B2 CoGa (space group Pm-3m), point defect Pd<sub>Co</sub>, substitution level 1/16 by r2SCAN+rVV10 => density of electronic states g(E) within roughly 0.4 eV on either side of the Fermi level 0.490 states/eV per atom, spin polarisation in the vicinity of the Fermi level 15.54 %, total magnetic moment per cell 7.972 μ_B, highest spin magnetic moment among all atomic sites 0.848 μ_B